crystal & case & method & remark & result \\
\hline
α-cristobalite SiO2(101) with 4.9 single silanols per nm² & etch step (*O)3Si(OCH3) + H2O(g) → (*O)2Si(OCH3)(OH) + *OH (H2O breaking the Si-O back bond), 1.63 nm² cell & HSE06-D3(BJ)//r²SCAN+rVV10 & not checked against measurements & binding energy of the reactant to the surface (negative if bound) -0.69 eV; ΔE (separated reactants → product) 0.66 eV; reaction energy at the most favourable site found (product relative to separated reactants) -0.08 eV \\
Ge(100)-(2×1), with one H on each dimer atom & etch step (*Ge)2(*GeH)GeF + H2O(g) → (*Ge)2GeF(OH) + *GeH2 (H2O breaking the Ge-Ge dimer bond), 1.28 nm² cell & HSE06-D3(BJ)//r²SCAN+rVV10 & not checked against measurements & binding energy of the reactant to the surface (negative if bound) -0.33 eV; ΔE (separated reactants → product) -0.18 eV \\
Br-terminated Si(111) with one Br per top-layer Si atom & etch step (*Si)3SiBr + Br(g) → (*Si)2SiBr2 + *Si• (Br• breaking the Si-Si back bond), lateral cell area of 1.15 nm² & HSE06-D3(BJ)//r²SCAN+rVV10 & not checked against measurements; without the halogen atom's spin-orbit coupling & initial-state adsorption energy E_ads (negative values indicate binding) -0.32 eV; reaction energy relative to the separated reactants, at the most favorable site found 1.34 eV \\
β-Si3N4(0001) with respective NH2 and NH surface densities of 6.0 and 6.0 nm⁻² & reaction N-SiH2(NEt2)* + N → N-SiH2(NEtCHMe)* + NH (hydrogen abstraction by a radical; following N-H* + SiH2(NEt2)2 → N-SiH2(NEt2)* + HNEt2; the grafted Si is bonded to one NH of the surface), periodic cell with a 1.50 nm² cross section & r²SCAN+rVV10 & not checked against measurements; no other adsorption site was searched & initial-state adsorption energy ΔE_ads (negative if energetically favourable) -0.02 eV \\
clean silicon (001) surface with a 2×1 reconstruction & reaction H2O(g) → OH* + H* (dissociative adsorption; OH goes to the Si atom and H to the Ge atom) at the two atoms of one dimer (bare Si and bare Ge), 2.36 nm² slab cell & RPBE//r²SCAN+rVV10 & not checked against measurements & binding energy before reaction (negative if bound) -0.43 eV; reaction energy ΔE, separated reactants → product -1.58 eV \\
fluorinated monoclinic HfO2(-111), with 18.3 F per nm² & ligand transfer F* + BBr3 → Br* + BFBr2, which hands Br to a top Hf atom (originally bonded to 5 F and 3 O), 1.31 nm² cell & r²SCAN+rVV10 & not checked against measurements; the starting site has a lower form; the surface is metastable, as it has a lower form & initial-state adsorption energy E_ads (negative values indicate binding) -0.46 eV; energy change of reaction at infinite separation of reactants and products, using the lowest-energy form of the surface found -0.22 eV \\
4H-polytype SiC, (000-1) surface with bilayer steps, remaining dangling bonds terminated by H & reaction PH3(g) → PH2* + H* (dissociative adsorption) at two neighbouring atoms of a step's edge (bare Si and bare Si), 2.62 nm² slab cell & HSE06-D3(BJ)//r²SCAN+rVV10 & not checked against measurements; a structure isn't fully relaxed; its electronic state is in doubt & binding energy before reaction (negative if bound) -0.86 eV; reaction energy ΔE, separated reactants → product -3.40 eV \\